DFT results

## PdPt₈Al₂ [C2/m, No. 12]
r²SCAN results
volume: 14.9 Å³/atom

## VWCrMn [F4̄3m, No. 216]
r²SCAN results
permittivity at 633 nm (ε1): 14
permittivity at 633 nm (ε2): 36

## NaBiMoReO₈ [I4̄, No. 82]
HSE results
calculated least direct gap: 1.72 eV

## Ca₂Ni₃CuAs₄ [P4̄m2, No. 115]
r²SCAN results
mean Bader basin volume (Ca): 13.1 Å³
mean Bader basin volume (Ni): 13.9 Å³
mean Bader basin volume (Cu): 13.8 Å³
mean Bader basin volume (As): 20.8 Å³

## Ca3ScRhO6 [R-3c]
r²SCAN results
electron effective mass: 5.70 m_e

## NaLi₂Sb₃S₆ [C2/m, No. 12]
r²SCAN results
mean Bader basin volume (Na): 9.4 Å³
mean Bader basin volume (Li): 4.0 Å³
mean Bader basin volume (Sb): 20.5 Å³
mean Bader basin volume (S): 30.1 Å³

## CaAgSF [P4/nmm, No. 129]
r²SCAN results
bulk modulus: 72 GPa

## Ce₂GdRu₂ [C2/c, No. 15], ruthenium-99 Mössbauer spectra
r²SCAN results
isomer shift against Ru metal (Ru): -0.08 mm/s
quadrupole coupling (Ru): 1.16 mm/s
field gradient Vzz (Ru): 15.0 ×10²¹ V/m²
field gradient's asymmetry (Ru): 0.72

## Li2CaCdSb2 [Pmc21]
r²SCAN results
mean Bader charge (Li): 0.88 e
mean Bader charge (Ca): 1.40 e
mean Bader charge (Cd): 0.06 e
mean Bader charge (Sb): -1.62 e

## La₆Ag₅Au [Cmmm, No. 65]
r²SCAN results
formation energy: -0.36 eV/atom

## GdCrIrO6 [P-31c]
r²SCAN+U shifted to the HSE06 gap results
calculated onset above band gap: 0.42 eV
onset of direct absorption at 10 per μm: 1.37 eV
direct absorption at 589 nm: 29 per μm
efficiency of an ideal solar cell 0.5 μm thick by direct absorption: 20.8 %

## YIn2Sn [I-4m2]
r²SCAN results
electrons per atom (filled shells, Y 4d): 2.4
band centre from the Fermi level (filled shells, Y 4d): -2.04 eV
electrons per atom (filled shells, In 5s): 1.2
band centre from the Fermi level (filled shells, In 5s): -5.18 eV
electrons per atom (filled shells, In 5p): 1.9
band centre from the Fermi level (filled shells, In 5p): -3.14 eV